DFT (r2SCAN) gives Ag₃Au₃In [P6₃/m, #176] an enthalpy of formation of -0.08 eV atom⁻¹.
DFT (LDA) predicts that Nb₁₅VN₂₀ [Cm, #8] has an enthalpy of formation of -1.41 eV atom⁻¹.
r²SCAN+rVV10 predicts that Ga₂TeSe₂ [Cc, #9] has an enthalpy of formation of -0.57 eV atom⁻¹.
DFT (r2SCAN) predicts that Zr3PdC [Cmcm] has an enthalpy of formation of -0.73 eV atom⁻¹.
r²SCAN+D4 predicts that Bi2GeSe4 [R-3m] has an enthalpy of formation of -0.35 eV atom⁻¹.
DFT (r2SCAN) gives Hf₆Zr₃O [Cmc2₁, #36] an enthalpy of formation of -0.60 eV atom⁻¹.
DFT (r2SCAN) predicts that Hf₄Al₃C₆ [P6₃/mmc, #194] has an enthalpy of formation of -0.77 eV atom⁻¹.
r²SCANh gives Mg₂₈HgCd₂ZnO₃₂ [I4/mmm, #139] an enthalpy of formation of -2.70 eV atom⁻¹.
hybrid DFT (HSE06) gives double perovskite LiLa₂MoO₆ an enthalpy of formation of -2.85 eV atom⁻¹.
DFT (r2SCAN) predicts that La₁₂MgNi₆ [Im-3, #204] has an enthalpy of formation of -0.22 eV atom⁻¹.
hybrid DFT (HSE06) predicts that cubic pyrochlore calcium pyrotantalate has an enthalpy of formation of -3.14 eV atom⁻¹.
r²SCAN+rVV10 predicts that K₄GeSe₄ [P-43n, #218] has an enthalpy of formation of -1.19 eV atom⁻¹.
r²SCAN+rVV10 gives SrSiO₃ (strontium metasilicate) [Pm-3m, #221] an enthalpy of formation of -3.09 eV atom⁻¹. When SrSiO3 (C2/c) is measured, the formation enthalpy is -1633.9 kJ/mol (298 K).
DFT (r2SCAN) predicts that Hf₅N₄ [R-3m, #166] has an enthalpy of formation of -1.71 eV atom⁻¹.
r²SCAN+rVV10 predicts that CdZn₃Te₄ [P-43m, #215] has an enthalpy of formation of -0.52 eV atom⁻¹.
r²SCAN+rVV10 predicts that RuIn₁₅Ga₁₆Sb₃₂ [C2, #5] has an enthalpy of formation of -0.16 eV atom⁻¹.
r²SCAN+rVV10 predicts that BeGeN₂ [Pna2₁, #33] has an enthalpy of formation of -0.83 eV atom⁻¹.
DFT (r2SCAN) gives K₂La₂Ti₃O₁₀ [I4/mmm, #139] an enthalpy of formation of -3.32 eV atom⁻¹.
r²SCAN+rVV10 predicts that Ag₁₂Zn₁₁AuIn₁₂Se₃₆ [Cm, #8] has an enthalpy of formation of -0.56 eV atom⁻¹.
DFT (r2SCAN) gives CdGaBO4 [I-4] an enthalpy of formation of -2.06 eV atom⁻¹.
DFT (r2SCAN) gives Cu₂CdSiTe₂S₂ [C2, #5] an enthalpy of formation of -0.40 eV atom⁻¹.
DFT (r2SCAN) predicts that V₅AlC₂ [Cmcm, #63] (no spin) has an enthalpy of formation of -0.49 eV atom⁻¹.
HSE06+D3 gives Mg₂NbN₃ [Cmcm, #63] an enthalpy of formation of -1.16 eV atom⁻¹.
r²SCANh gives Hg₂GeSe₄ [I-4, #82] an enthalpy of formation of -0.32 eV atom⁻¹.